Simulation summary

low-density non-crystalline InGaZnO4 (mass density 5.53 g/cm³), O atom (bonded to 1 In and 2 Ga at 1.86 to 2.17 Å), defect-free, quenched sample 2 by r2SCAN (remark: such values missed their lab check; a learned potential made the glass) -> oxygen-17 quadrupolar coupling C_Q 3.60 MHz, electric field gradient asymmetry parameter 0.24
α-gallium mononitride, Y at the Ga position, neutral by HSE06 (remark: from a small supercell, whose images affect the defect strongly) -> Y–N distance to the 3 nearest N neighbors 2.16 Å, stretching force constant between yttrium and each of its 3 nearest nitrogen atoms 11.5 eV/Å², separation between yttrium and its 4th closest neighboring nitrogen atom 2.19 Å, Y–N stretching force constant for the 4th nearest N atom 9.6 eV/Å²
cleavage of free NbF4(NCO)⁺ into NbF4 and NCO with the charge remaining on NbF4 by ωB97M-V//ωB97X-D3(BJ) (remark: not checked against measurements) -> energy change on dissociation at 0 K 1.25 eV
O vacancy near the amorphous HfO2/amorphous InGaZnO4 interface, 6.3 Å into the amorphous InGaZnO4 from interface 1, at a site bonded to 2 Ga + 1 In by HISS (remark: one site in one model; a metastable level in HSE06; includes a wider rearrangement of the stack; not converged with the cell's size; the same calculation in HSE06 missed its lab check) -> +1/0 CTL referenced to the VBM of amorphous InGaZnO4 2.11 eV
zircon-type hafnium(IV) silicate, Sn at the Hf position, charge -2, atom: Si with 4 O at 1.60 to 1.64 Å, 3.0 Å from the defect by r2SCAN -> net Bader charge on Si in the ground state 3.19 e, defect-induced change in the Bader charge on silicon 0.00 e
gas-phase dissociation InCl2(dmp)⁺ → InCl2⁺ + dmp, dmp: 3-dimethylaminopropyl by ωB97M-V//ωB97X-D3(BJ) (remark: not checked against measurements) -> energy change on dissociation at 0 K 3.30 eV
(0001) face of ruthenium with 25% of its hcp hollows filled by oxygen in a 2×2 superstructure, O atom (bonded to C, and to Ru of the surface; one of 2 alike) of intact adsorbed CoCp(CO)2, coverage 0.99 per nm² by PBEsol ΔSCF on r2SCAN+rVV10 geometries (remark: not checked against measurements) -> core-level O 1s binding-energy shift (relative to O bonded to C in gaseous CoCp(CO)2, after adding the adsorbate-free surface's work function) -2.64 eV
Σ9 (221) twin boundary in B20 CoSi by r2SCAN (remark: not checked against measurements) -> bulk work of separation W_sep for the same planes as the GB 4.60 J m-2
a single Ag adatom at a close-packed step of W(110) by PBEsol (remark: the same calculation in r2SCAN+rVV10 missed its lab check on metal adatoms) -> ΔE_ads at the bottom of the step, from the free atom (negative for exothermic adsorption) -3.519 eV
amorphous indium gallium zinc oxide with an atomic ratio of In:Ga:Zn = 1:1:2, Zn atom (bonded to 4 O; to 3 O without the defect; 3.69 Å from the defect) at interstitial H (charge -1; as H on metal; nearest metals Zn at 1.7 Å, Zn at 1.8 Å, Ga at 2.2 Å, Zn at 2.9 Å and Zn at 3.1 Å) by r2SCAN (remark: such values missed their lab check; a learned potential made the glass; usually not the lowest form at this charge; includes a lasting rearrangement of the glass) -> C_Q (e²qQ/h) of ⁶⁷Zn -22.0 MHz, electric field gradient asymmetry parameter 0.34
cubic boron nitride, interstitial O atom, charge -2, no free-carrier scattering, 1e20 defects/cm³ by HSE06 (partly with r2SCAN force constants) + T-matrix and Boltzmann transport (remark: the same calculation in r2SCAN missed its lab check on dopants that give free carriers; the defect's scattering is probably a little low) -> lattice thermal conductivity κ_L at 300 K with the defect modeled as a massless force-constant perturbation 340 W/m·K
organosilicate glass (SiCOH) with CH2 as a quarter of its bridges (modelled as Si32C16O48H32), one He atom, at one cell's lowest site, centred 2.35 Å from the nearest atom of the undisturbed glass, closest contact He to H 2.42 Å by rev-vdW-DF2 on r2SCAN+rVV10 geometries (remark: not checked against measurements; the glass is a bond-switching model) -> incorporation energy E_inc (free-gas reference, negative means bound) -0.03 eV
a-SiBCN containing 8 at.% H (Si28B24N54C8H10 cell), reaction B-C + HF → B-F + H-C of one molecule with one B-C bond, at one 1.55 Å bond picked for a low transition state, with the attacked B bonded to 2 N and 1 C, and the leaving C to 3 B and 1 Si at angles of 93°, 99° and 105° to the bond by r2SCAN+rVV10 (remark: this method missed its lab check on reaction energies; the glass is a bond-switching model; this glass's gap and easiest reactions may be those of defects) -> reaction energy relative to the gas-phase molecule and the pristine glass (negative = exothermic) -0.62 eV
HI adsorbed on bare Si(100), with buckled dimers (p(2×2)), coverage 0.85 per nm², reacted: split into I (on Si) and H (on Si), 1 I-H bond opened by r2SCAN+rVV10 (remark: this method missed its lab check; other products may be lower) -> reaction energy for chemisorption from the gas, with reaction at the surface (negative = exothermic) -3.05 eV
amorphous Ta2O5 (4.7 OH/nm²) after dissociative adsorption of MoCl5 to MoCl4* and Cl* (one surface O transferred to Mo in the relaxed product), H2 adsorbed, 1.27 nm² cell, gas at 10 Pa by transition-state theory on rev-vdW-DF2//r2SCAN+rVV10 (remark: not checked against measurements; one patch of a glass that a learned potential made; the precursor's own reaction is doubtful; the reference surface relaxed to a lower form; the slab has a lower form) -> log₁₀ of the equilibrium fractional surface coverage of the undissociated molecule at 250 °C, reactions excluded -7.6
Gd-substituted polar orthorhombic Hf0.5Zr0.5O2 with Gd on 6.25% of cation sites and 1.56% of the O sites vacant to compensate it, (001) film at +2% biaxial strain, one quasi-random Hf15Zr15Gd2O63 cell, single domain, axis 1 the long one and 3 along the polarization as counted from fluorite by r2SCAN (remark: not checked against measurements) -> elastic stiffness C11 204 GPa, elastic stiffness C22 347 GPa, elastic stiffness C33 341 GPa, elastic stiffness C23 104 GPa, elastic stiffness C13 59 GPa, elastic stiffness C12 59 GPa
amorphous indium gallium zinc oxide with an atomic ratio of In:Ga:Zn = 4:2:3, O atom (bonded to 1 In, 2 Ga and 1 Zn; 2.92 Å from the defect) at an O vacancy holding two H (charge 0; as two H on metals; the missing O was bonded to 3 In; nearest metals In at 2.0 Å, In at 2.2 Å, In at 2.3 Å, Ga at 3.0 Å and Zn at 3.1 Å) by LAK on r2SCAN geometries (remark: such values missed their lab check; a learned potential made the glass) -> oxygen-17 quadrupolar coupling C_Q 1.90 MHz
gas-phase reaction C2F4⁻ → C2F3⁻ + F, parent molecule: tetrafluoroethylene by ωB97M-V//ωB97X-D3(BJ) (remark: not checked against measurements; the ion is at best metastable) -> energy change on dissociation at 0 K 3.05 eV
Ta2NiS5 (tantalum nickel sulfide) [Cmcm], r2SCAN structure, axes a < b < c by PBEsol (remark: without dispersion, so weakly bound layers or chains may lie too far apart; it has a gap, or nearly one, in some functional, so may be no metal) -> mean Fermi velocity v_F 2.16 ×10⁵ m/s
gaseous LaCp2⁻, singlet, anion of: bis(cyclopentadienyl)lanthanum by r2SCAN-D4//ωB97X-D3(BJ) (remark: a ground state's spin is unsure) -> ΔE(singlet → triplet) excluding zero-point energy 0.01 eV
o-hafnium(IV) oxide [Pca21], Ti at the Hf position, net spin 1 μB at charge +1 and 0 μB at charge 0 by r2SCAN (remark: the same atoms are lower as another defect; one charge would lose its carrier to a band; such values missed their lab check) -> effective phonon energy at charge +1, +1/0 configuration coordinate 25 meV, E_rel (q = 0, from the q = +1 geometry) 1.09 eV, HR factor, q = 0, starting at the q = +1 geometry 28, effective phonon energy at charge 0, +1/0 configuration coordinate 32 meV, 0 K emission peak width (FWHM) for capture of a CBM electron by the +1 charge state 0.56 eV
an O vacancy near the interface of amorphous HfO2 on amorphous InGa3Zn2O8, 6.3 Å into the amorphous InGa3Zn2O8 from interface 1, at a site bonded to 2 Ga + 1 In by HISS (remark: one site in one model; a nearby site is lower; a lower state of another sort isn't counted; a lower structure may be missing; the same calculation in HSE06 missed its lab check) -> +2/0 CTL referenced to the VBM of amorphous InGa3Zn2O8 2.48 eV
a single Cu adatom on Cu(100) with Ir in a quarter of its top layer by PBEsol (remark: the same calculation in r2SCAN+rVV10 missed its lab check on metal adatoms; the adatom is partly embedded, or the surface buckles under it; the added element's arrangement is assumed) -> energy change on adsorbing an isolated atom on the surface (negative if bound) -3.895 eV
amorphous InGa3Zn2O8 with an amorphous Al2O3 overlayer, added W atom (bonded to 5 O at 1.78 to 1.94 Å; 2.3 Å into the amorphous InGa3Zn2O8 from the interface) at W on Ga's site with added H (charge +4; 2.8 Å into the amorphous InGa3Zn2O8 from the interface) in a stack by r2SCAN ΔSCF on HSE06 geometries (remark: atoms' shifts narrowly missed their lab check; one small model of the interface; includes a wider rearrangement of the stack; a lower structure may be missing; a final state kept from drawing electrons into an empty level) -> W 4f7/2 binding energy relative to the valence band maximum of amorphous InGa3Zn2O8, calibrated to one measured peak 33.84 eV